rev-vdW-DF2 gives the reaction Rh(Cp)* → Rh* + (Cp)* on Rh(111) (remark: DFT didn't follow the whole path) a Rh-C distance in the transition state (breaking bond) of 2.08 Å, a magnitude of the transition state's imaginary frequency (rigid slab) of 82 cm-1, a net Bader charge on the adsorbate in the transition state of -0.09 e and a zero-point correction to the forward barrier of -0.08 eV.

rev-vdW-DF2 predicts that the reaction RhCp(CO)2* → RhCp(CO)* + CO* on Si-terminated MnP-type RhSi(011) (axes b < a < c) (remark: the barrier may be too low, as DFT didn't follow the whole path) has a Rh-C distance in the transition state (breaking bond) of 2.80 Å, a magnitude of the transition state's imaginary frequency (rigid slab) of 82 cm-1, a net Bader charge on the adsorbate in the transition state of -1.09 e and a zero-point correction to the forward barrier of -0.05 eV.

rev-vdW-DF2 gives the reaction Rh(CH2CHCH2)(CO)2* → Rh(CH2CHCH2)(CO)* + CO* on Al/Rh-terminated RhAl(110) a Rh-C distance in the transition state (breaking bond) of 2.88 Å, a magnitude of the transition state's imaginary frequency (rigid slab) of 53 cm-1, a net Bader charge on the adsorbate in the transition state of -0.69 e and a zero-point correction to the forward barrier of -0.01 eV.